Calculated properties

formula	symmetry	case	functional	remark	result
MgNiO2	I41/amd	-	r2SCAN+U	without LO-TO splitting	top optical phonon 520 cm⁻¹
CsF7Sb2	C2/c, monoclinic	-	r2SCAN meta-GGA	has imaginary modes	most imaginary phonon frequency -19 cm-1; highest phonon frequency 594 cm-1; highest longitudinal phonon frequency at gamma 594 cm-1
Bi3Pr4	I-43d, cubic	-	r2SCAN+rVV10	-	rms displacement along one axis at 0 K (Pr) 0.039 Å; rms displacement along one axis at 0 K (Bi) 0.035 Å
BaP2SrZn	Cmc21, orthorhombic	-	r2SCAN and r2SCAN+rVV10	-	refractive indices for light polarised (along a) 2.960; refractive indices for light polarised (along b) 2.923; refractive indices for light polarised (along c) 2.968
olivine-type S4Tm2Zn	-	at a temperature of 300 K	r2SCAN meta-GGA	-	median free path (heat carriers) 130 nm; median speed (heat carriers) 2.2 km/s; median lifetime (heat carriers) 54 ps
CSiV3	Cmcm, orthorhombic	-	r2SCAN meta-GGA	-	mean phonon frequency (V) 264 cm-1; mean phonon frequency (Si) 359 cm-1; mean phonon frequency (C) 624 cm-1
LaMnO6SbSr	Pc, monoclinic	-	r2SCAN+U and HSE06	-	static permittivity 18.6
GeInS3	P-31m, trigonal	p-type conduction	r2SCAN + SOC	-	highest power factor over relaxation time (300 K) 17 ×10¹⁰ W/(m K² s); highest power factor over relaxation time (600 K) 32 ×10¹⁰ W/(m K² s); highest power factor over relaxation time (900 K) 41 ×10¹⁰ W/(m K² s)